Computed values

| Compound | Symmetry | Method | Result | experiment |
|---|---|---|---|---|
| CrFe2AlC | P4/mmm | r2SCAN | ħω_p 2.73 eV; square root of the mean-square Fermi velocity 2.57 ×10⁵ m/s; product of electrical resistivity ρ and carrier mean free path λ 18.0 ×10⁻¹⁶ Ω m²; lowest plasma frequency ωp 2.64 eV; Drude plasma energy (maximum over directions) 2.89 eV; ρλ product along the best axis 14.5 ×10⁻¹⁶ Ω m² | - |
| Ga5In2Mg5 | #12 | r2SCAN | electron occupation of the 4p subshell per gallium atom 2.4; band center ε_4p − EF of occupied Ga states -3.38 eV | - |
| SnTi3Ca4Si4O20 | #2 | r2SCAN | electron occupation of the 3p subshell per silicon atom 0.9; DOS-weighted average of E − E_VBM over occupied Si 3p states -3.94 eV; electron occupation of the 2p subshell per oxygen atom 5.1; DOS-weighted average of E − E_VBM over occupied O 2p states -2.21 eV | - |
| Zn3Au4Zr | #166 | r2SCAN | elastic constant C11 204 GPa; elastic constant C12 112 GPa; elastic constant C13 111 GPa; elastic constant C33 132 GPa; elastic constant C44 28.4 GPa; elastic constant C14 -18.2 GPa | - |
| PtNi | #2 | r2SCAN | Ni-site μ_spin magnitude (incl. SOC) 0.95 Bohr magnetons; Pt-site μ_spin magnitude (incl. SOC) 0.33 Bohr magnetons; total ms (with SOC) 1.20 μB per formula unit | - |
| RhPt2Ge | #69 | r2SCAN | optical absorption per unit volume of a small spherical particle in water between 400 and 700 nm 10 μm²/μm³; optical absorption per unit volume of a small spherical particle in water between 700 and 1350 nm 3.3 μm²/μm³ | - |
| Ni2Y8S | #12 | r2SCAN | shear modulus 26.6 GPa; elastic modulus 68.2 GPa; Poisson's ratio 0.28; ρ_calc 4.81 g/cm3; B 51.2 GPa; universal anisotropy factor AU 0.49 | - |
| Hf3N | #167 | r2SCAN | average Hf Bader charge 0.67 e; average N Bader charge -2.02 e | - |
| Sn4Zn2Au | #166 | r2SCAN | g(EF) 0.28 per eV per atom | - |
| Sc2SrO4 | #62 | HSE06 | theoretical Eg (direct) 5.15 eV; theoretical Eg^SOC 5.15 eV | - |
| rock-salt PbTe | - | HSE06 | theoretical energy band gap 1.1 eV | band gap 0.3 eV (approximate) |
| Sn4AuSe2S | #10 | r²SCAN+rVV10 | shear modulus 24.1 GPa; elastic modulus 63.9 GPa; Poisson's ratio 0.33; ρ_calc 7.33 g/cm3; B 60.6 GPa; universal anisotropy factor AU 2.7 | - |